Computed values

Task: estimate the DFT-r2SCAN result for Au4Pt3Sr2 [Fmmm].
Answer: L* value 79, CIELAB a* 1, CIE 1976 b* coordinate 2 and chroma in the CIE L*a*b* colour space 2

Task: estimate the DFT-r2SCAN result for W3NpK2O12 [R-3m].
Answer: ab-plane hole mass 8.0 m₀ and hole effective mass along [001] 2.1 m₀

Task: estimate the r2SCAN+U result for A-site-ordered perovskite Fe4Cu3LuO12.
Answer: lutetium electric field gradient (V_zz) 0.00 ×10²¹ V/m², copper electric field gradient (V_zz) -12.7 ×10²¹ V/m², Cu quadrupolar asymmetry parameter η_Q 0.34, Cu quadrupolar coupling constant C_Q (absolute value) 67.6 MHz, highest-frequency Cu NQR line 34.4 MHz and iron electric field gradient (V_zz) -1.12 ×10²¹ V/m²

Q: What does r2SCAN+rVV10 give for MgYCsS3 [Cmcm]?
A: The electron effective mass along [001] is 0.53 m₀, the electron effective mass along [100] is 0.59 m₀ and the electron mass parallel to the b-axis is 13 m₀.

Task: estimate the r2SCAN+rVV10 result for Fr2Rb5O2Br3 [I4/mmm].
Answer: Rb 4p PDOS per atom integrated over occupied states 6.0, rubidium 4p band centre (filled states only, valence band top at zero) -11.59 eV, O 2p PDOS per atom integrated over occupied states 5.5, oxygen 2p band centre (filled states only, valence band top at zero) -0.53 eV, Br 4p PDOS per atom integrated over occupied states 5.7 and bromine 4p band centre (filled states only, valence band top at zero) -3.96 eV

Task: estimate the DFT-r2SCAN result for GaMnPt2 [P4/mmm].
Answer: N_5d(E_F) of Pt in states/(eV·Pt atom) 0.13, N_3d(E_F) of Mn in states/(eV·Mn atom) 0.17, N_4s(E_F) of Ga in states/(eV·Ga atom) 0.059 and N_4p(E_F) of Ga in states/(eV·Ga atom) 0.18

Task: estimate the DFT-r2SCAN result for LaB2C2 [I4/mcm].
Answer: G 117 GPa, elastic modulus 286 GPa, negative ratio of transverse to axial strain 0.22, density ρ 5.27 g/cm3, bulk modulus B 156 GPa and universal anisotropy 0.76

Q: What does DFT-r2SCAN give for HfCoAs [Pnma]?
A: The Co quadrupolar coupling constant C_Q (absolute value) is 17.4 MHz, the highest-frequency Co NQR line is 3.71 MHz, the arsenic electric field gradient (V_zz) is 6.35 ×10²¹ V/m², the As quadrupolar asymmetry parameter η_Q is 0.05, the As quadrupolar coupling constant C_Q (absolute value) is 47.8 MHz and the highest-frequency As NQR line is 23.9 MHz.

Task: estimate the DFT-r2SCAN result for CoMg [P4/nmm].
Answer: site-resolved magnetic moment (Mg) -0.03 Bohr magnetons and site-resolved magnetic moment (Co) 1.93 Bohr magnetons

Q: What does DFT-r2SCAN give for Cu2O2F [I4/mmm]?
A: The average Bader volume of Cu is 9.6 Å³, the average Bader volume of O is 13.4 Å³ and the average Bader volume of F is 17.7 Å³.

Task: estimate the DFT-r2SCAN result for GaPt2Y [P6_3/mmc].
Answer: real permittivity ε′ at 633 nm -4.7 and ε_2 at 633 nm 12

Q: What does DFT-r2SCAN give for GaRh6Mn [P4/mmm]?
A: The average Bader volume of Mn is 9.8 Å³, the average Bader volume of Rh is 14.9 Å³ and the average Bader volume of Ga is 10.7 Å³.